Calculated properties

| Crystal | System | Functional | Remark | Result |
|---|---|---|---|---|
| [HfF(OH)(H$_2$O)$_5$]²⁺ + HF = [HfF$_2$(H$_2$O)$_6$]²⁺ (aqueous) | - | r²SCAN-D4/SMD//B3LYP-D4 with no outer waters | not checked against measurements, and ωB97M-V/SMD's mean absolute error on binding constants is 8.1 log units | log10 of the equilibrium constant at 25 °C 9.2 |
| aqueous ligand substitution [VO$_2$Cl(H$_2$O)$_3$] + H⁺ + Cl⁻ → [VOCl$_2$(OH)(H$_2$O)$_2$] + H$_2$O | - | PBE0-D3(BJ)/SMD//B3LYP-D4 with no outer waters and a literature proton hydration energy | not checked against measurements, and ωB97M-V/SMD's mean absolute error on binding constants is 8.1 log units | log10 of the equilibrium constant at 25 °C 6.3 |
| aqueous-phase complexation reaction TaO(OH)$_3$(H$_2$O)$_2$ + C$_6$H$_6$O$_2$ ⇌ Ta(C$_6$H$_4$O$_2$)(OH)$_3$(H$_2$O) + 2 H$_2$O | ligand, in any protonation state: catecholate | ωB97M-V/C-PCM//B3LYP-D4 with no outer waters | not checked against measurements, and ωB97M-V/SMD's mean absolute error on binding constants is 8.1 log units | log10 of the equilibrium constant at 25 °C 10.3 |
| the aqueous equilibrium [Hf(OH)4(H2O)2] + H2NSO3⁻ + H⁺ ⇌ [Hf(H2NSO3)(OH)3(H2O)2] + H2O | ligand, in any protonation state: sulfamate | ωB97M-V/SMD//B3LYP-D4 with 12 explicit outer waters plus a DLPNO-CCSD(T) correction found without them | not checked against measurements, and ωB97M-V/SMD's mean absolute error on binding constants is 1.8 log units | log10 of the equilibrium constant at 25 °C 4.6 |
| formation of [RuO$_2$F$_2$(H$_2$O)] and H$_2$O from [RuO$_2$F(OH)(H$_2$O)] and HF in aqueous solution | - | ωB97M-V/SMD//B3LYP-D4 with no outer waters | not checked against measurements, and ωB97M-V/SMD's mean absolute error on binding constants is 8.1 log units | log10 of the equilibrium constant at 25 °C -0.5; standard Gibbs energy of reaction at 25 °C 2.9 kJ/mol |
| reaction [SiO$_2$(OH)$_2$]²⁻ + C$_2$H$_5$NO$_2$ ⇌ [SiO(C$_2$H$_3$NO$_2$)(OH)$_2$]²⁻ + H$_2$O in aqueous solution | ligand, in any protonation state: acetohydroxamate | PBE0-D3(BJ)/SMD//B3LYP-D4 with 12 explicit outer waters | not checked against measurements, and ωB97M-V/SMD's mean absolute error on binding constants is 1.8 log units | log10 of the equilibrium constant at 25 °C -1.1 |
| formation of [Hf(H$_2$PO$_2$)(OH)$_3$(H$_2$O)$_2$] from [Hf(OH)$_4$(H$_2$O)$_2$], H$_2$PO$_2$⁻ and H⁺ in aqueous solution with release of H$_2$O | ligand, in any protonation state: hypophosphite | ωB97M-V/SMD//B3LYP-D4 with 12 explicit outer waters plus a DLPNO-CCSD(T) correction found without them | not checked against measurements, and ωB97M-V/SMD's mean absolute error on binding constants is 1.8 log units | log10 of the equilibrium constant at 25 °C 8.5 |
| formation of [Sn(HO$_2$)(OH)$_3$(H$_2$O)$_2$] and H$_2$O from [Sn(OH)$_4$(H$_2$O)$_2$] and H$_2$O$_2$ in aqueous solution | ligand, in any protonation state: peroxide | ωB97M-V/SMD//B3LYP-D4 with no outer waters | not checked against measurements, and ωB97M-V/SMD's mean absolute error on binding constants is 8.1 log units | log10 of the equilibrium constant at 25 °C -1.3; standard Gibbs energy of reaction at 25 °C 7.2 kJ/mol |
| formation of [Ti(C$_3$H$_3$O$_4$)$_2$(OH)$_2$(H$_2$O)] and H$_2$O from [TiO(C$_3$H$_2$O$_4$)(H$_2$O)$_3$] and C$_3$H$_4$O$_4$ in aqueous solution | ligand, in any protonation state: malonate | ωB97M-V/SMD//B3LYP-D4 with no outer waters | not checked against measurements, and ωB97M-V/SMD's mean absolute error on binding constants is 8.1 log units | log10 of the equilibrium constant at 25 °C 0.5; standard Gibbs energy of reaction at 25 °C -2.7 kJ/mol |
| aqueous-phase complexation reaction VO(O$_2$)(OH)(H$_2$O)$_3$ + H$_2$O$_2$ ⇌ VO(HO$_2$)(O$_2$)(H$_2$O) + 3 H$_2$O | ligand, in any protonation state: peroxide | r²SCAN-D4/SMD//B3LYP-D4 with no outer waters | not checked against measurements, and ωB97M-V/SMD's mean absolute error on binding constants is 8.1 log units | log10 of the equilibrium constant at 25 °C 8.9 |
| aqueous equilibrium [MoO3Cl]⁻ + Cl⁻ + H2O + H⁺ ⇌ [MoO2Cl2(OH)(H2O)]⁻ | - | PBE0-D3(BJ)/SMD//B3LYP-D4 with no outer waters and a literature proton hydration energy | not checked against measurements, and ωB97M-V/SMD's mean absolute error on binding constants is 8.1 log units | log10 of the equilibrium constant at 25 °C 1.4 |
| the aqueous equilibrium [RuO(H2O)5]²⁺ + H2O2 ⇌ [Ru(HO2)(OH)(H2O)4]²⁺ + H2O | ligand, in any protonation state: peroxide | PBE0-D3(BJ)/SMD//B3LYP-D4 with 12 explicit outer waters | not checked against measurements, and ωB97M-V/SMD's mean absolute error on binding constants is 1.8 log units | log10 of the equilibrium constant at 25 °C 6.4 |
| the aqueous equilibrium [RuOF3(OH)(H2O)] + HF ⇌ [RuOF4(H2O)] + H2O | - | ωB97M-V/C-PCM//B3LYP-D4 with no outer waters | not checked against measurements, and ωB97M-V/SMD's mean absolute error on binding constants is 8.1 log units | log10 of the equilibrium constant at 25 °C -7.1 |
| aqueous equilibrium [NbO(OH)4(H2O)]⁻ + H3PO4 ⇌ [NbO(HPO4)(OH)2(H2O)]⁻ + 2 H2O | ligand, in any protonation state: phosphate | ωB97M-V/SMD//B3LYP-D4 with 12 explicit outer waters | not checked against measurements, and ωB97M-V/SMD's mean absolute error on binding constants is 1.8 log units | log10 of the equilibrium constant at 25 °C 4.6; standard Gibbs energy of reaction at 25 °C -26.4 kJ/mol |
| formation of [Ta(C$_7$H$_5$O$_2$)(OH)$_4$(H$_2$O)] and H$_2$O from [TaO(OH)$_3$(H$_2$O)$_2$] and C$_7$H$_6$O$_2$ in aqueous solution | ligand, in any protonation state: benzoate | PBE0-D3(BJ)/SMD//B3LYP-D4 with 12 explicit outer waters | not checked against measurements, and ωB97M-V/SMD's mean absolute error on binding constants is 1.8 log units | log10 of the equilibrium constant at 25 °C 3.1 |
| formation of [TeO(C$_2$H$_3$O$_2$)(OH)$_4$]⁻ and H$_2$O from [TeO(OH)$_5$]⁻ and C$_2$H$_4$O$_2$ in aqueous media | ligand, in any protonation state: acetate | DLPNO-CCSD(T)/CBS//B3LYP-D4 plus ωB97M-V/SMD solvation with no outer waters | not checked against measurements, and ωB97M-V/SMD's mean absolute error on binding constants is 8.1 log units | log10 of the equilibrium constant at 25 °C -0.5 |
| the aqueous equilibrium [Ge(HO2)(OH)5]²⁻ + H2O2 ⇌ [Ge(HO2)2(OH)4]²⁻ + H2O | ligand, in any protonation state: peroxide | ωB97M-V/SMD//B3LYP-D4 with 12 explicit outer waters | not checked against measurements, and ωB97M-V/SMD's mean absolute error on binding constants is 1.8 log units | log10 of the equilibrium constant at 25 °C 2.3; standard Gibbs energy of reaction at 25 °C -13.3 kJ/mol |
| formation of [SbF$_2$(OH)$_4$]⁻ and H$_2$O from [SbF(OH)$_5$]⁻ and HF in aqueous media | - | ωB97M-V/C-PCM//B3LYP-D4 with no outer waters | not checked against measurements, and ωB97M-V/SMD's mean absolute error on binding constants is 8.1 log units | log10 of the equilibrium constant at 25 °C 7.7 |
| aqueous equilibrium [SiO2(OH)2]²⁻ + C2H5NO2 + H2O ⇌ [Si(C2H4NO2)(OH)5]²⁻ | ligand, in any protonation state: glycinate | ωB97M-V/SMD//B3LYP-D4 with no outer waters | not checked against measurements, and ωB97M-V/SMD's mean absolute error on binding constants is 8.1 log units | log10 of the equilibrium constant at 25 °C -0.5; standard Gibbs energy of reaction at 25 °C 2.9 kJ/mol |
| formation of [VO$_2$(C$_2$H$_3$O$_2$)(OH)]⁻ and H$_2$O from [VO$_2$(OH)$_2$]⁻ and C$_2$H$_4$O$_2$ in aqueous media | ligand, in any protonation state: acetate | ωB97M-V/SMD//B3LYP-D4 with 12 explicit outer waters | not checked against measurements, and ωB97M-V/SMD's mean absolute error on binding constants is 1.8 log units | log10 of the equilibrium constant at 25 °C -0.5; standard Gibbs energy of reaction at 25 °C 2.9 kJ/mol |
| formation of [TaOF$_3$(OH)(H$_2$O)]⁻ and H$_2$O from [TaF$_2$(OH)$_4$]⁻ and HF in aqueous media | - | ωB97M-V/SMD//B3LYP-D4 with no outer waters | not checked against measurements, and ωB97M-V/SMD's mean absolute error on binding constants is 8.1 log units | log10 of the equilibrium constant at 25 °C 9.8; standard Gibbs energy of reaction at 25 °C -56.1 kJ/mol |
| formation of [Ge(C$_2$H$_4$NO$_2$)(OH)$_4$]⁻ and H$_2$O from [Ge(OH)$_5$]⁻ and C$_2$H$_5$NO$_2$ in aqueous media | ligand, in any protonation state: glycinate | LC-ωPBE-D3(BJ)/SMD//B3LYP-D4 with no outer waters | not checked against measurements, and ωB97M-V/SMD's mean absolute error on binding constants is 8.1 log units | log10 of the equilibrium constant at 25 °C 3.9 |
| aqueous ligand substitution [AsCl$_2$(OH)] + H⁺ + Cl⁻ → [AsCl$_3$] + H$_2$O | - | DLPNO-CCSD(T)/CBS//B3LYP-D4 plus ωB97M-V/SMD solvation with no outer waters and a literature proton hydration energy | not checked against measurements, and ωB97M-V/SMD's mean absolute error on binding constants is 8.1 log units | log10 of the equilibrium constant at 25 °C 3.3 |
| formation of [SiF$_2$(OH)$_3$]⁻ and H$_2$O from [SiF(OH)$_4$]⁻ and HF in aqueous media | - | r²SCAN-D4/SMD//B3LYP-D4 with no outer waters | not checked against measurements, and ωB97M-V/SMD's mean absolute error on binding constants is 8.1 log units | log10 of the equilibrium constant at 25 °C 11.8 |
| reaction [Ge(OH)$_6$]²⁻ + C$_2$H$_4$O$_2$ ⇌ [Ge(C$_2$H$_3$O$_2$)(OH)$_5$]²⁻ + H$_2$O in aqueous solution | ligand, in any protonation state: acetate | ωB97M-V/SMD//B3LYP-D4 with 12 explicit outer waters | not checked against measurements, and ωB97M-V/SMD's mean absolute error on binding constants is 1.8 log units | log10 of the equilibrium constant at 25 °C 5.3; standard Gibbs energy of reaction at 25 °C -30.3 kJ/mol |
| formation of [Sn(H$_3$SiO$_4$)(OH)$_3$(H$_2$O)$_2$] and H$_2$O from [Sn(OH)$_4$(H$_2$O)$_2$] and H$_4$SiO$_4$ in aqueous solution | ligand, in any protonation state: silicate | LC-ωPBE-D3(BJ)/SMD//B3LYP-D4 with no outer waters | not checked against measurements, and ωB97M-V/SMD's mean absolute error on binding constants is 8.1 log units | log10 of the equilibrium constant at 25 °C 2.1 |
| the aqueous equilibrium [NbOF(OH)2(H2O)2] + HF ⇌ [NbOF2(OH)(H2O)2] + H2O | - | ωB97M-V/SMD//B3LYP-D4 with 12 explicit outer waters | not checked against measurements, and ωB97M-V/SMD's mean absolute error on binding constants is 1.8 log units | log10 of the equilibrium constant at 25 °C 4.7; standard Gibbs energy of reaction at 25 °C -27.1 kJ/mol |
| formation of [TeOF$_2$(OH)$_3$]⁻ and H$_2$O from [TeOF(OH)$_4$]⁻ and HF in aqueous media | - | ωB97M-V/SMD//B3LYP-D4 with 12 explicit outer waters plus a DLPNO-CCSD(T) correction found without them | not checked against measurements, and ωB97M-V/SMD's mean absolute error on binding constants is 1.8 log units | log10 of the equilibrium constant at 25 °C -1.0 |
| the aqueous equilibrium [TiF(OH)3(H2O)2] + HF ⇌ [TiF2(OH)2(H2O)2] + H2O | - | ωB97M-V/C-PCM//B3LYP-D4 with no outer waters | not checked against measurements, and ωB97M-V/SMD's mean absolute error on binding constants is 8.1 log units | log10 of the equilibrium constant at 25 °C 10.0 |
| aqueous equilibrium [Hf(OH)4(H2O)2] + NO3⁻ + H⁺ ⇌ [Hf(NO3)(OH)3(H2O)3] | ligand, in any protonation state: nitrate | LC-ωPBE-D3(BJ)/SMD//B3LYP-D4 with no outer waters and a literature proton hydration energy | not checked against measurements, and ωB97M-V/SMD's mean absolute error on binding constants is 8.1 log units | log10 of the equilibrium constant at 25 °C 1.4 |
| aqueous-phase complexation reaction WO$_2$(OH)$_2$(H$_2$O)$_2$ + C$_2$H$_5$NO$_2$ ⇌ WO$_2$(C$_2$H$_4$NO$_2$)(OH)(H$_2$O) + 2 H$_2$O | ligand, in any protonation state: acetohydroxamate | LC-ωPBE-D3(BJ)/SMD//B3LYP-D4 with no outer waters | not checked against measurements, and ωB97M-V/SMD's mean absolute error on binding constants is 8.1 log units | log10 of the equilibrium constant at 25 °C 8.3 |
| the aqueous equilibrium [WO2(OH)2(H2O)2] + C2H6O2 ⇌ [WO2(C2H5O2)(OH)(H2O)] + 2 H2O | ligand, in any protonation state: ethylene glycol | PBE0-D3(BJ)/SMD//B3LYP-D4 with no outer waters | not checked against measurements, and ωB97M-V/SMD's mean absolute error on binding constants is 8.1 log units | log10 of the equilibrium constant at 25 °C 3.3 |